With r²SCAN, we obtain for tetragonal Pt₄Si (P4/mmm) a ρ_calc of 17.45 g/cm^3, an E_hull (compound itself excluded from the hull) of 12 meV/atom, a cohesive energy (E_coh) of 5.95 eV/atom and a Fermi-level density of states of 0.49 per eV per atom.

With r²SCAN, we obtain for rhombohedral K₃DyF₆ (R3m) a ρ_calc of 3.11 g/cm^3 and an E_hull (compound itself excluded from the hull) of 190 meV/atom.